## IrRhSi$_2$Zn$_4$, film with its surfaces parallel to the (11-20) planes, thickness ≈ 8 Å, Pt substituted for the outermost Ir
vdW-DF-C09 results
calculated energy gap: 0.0 eV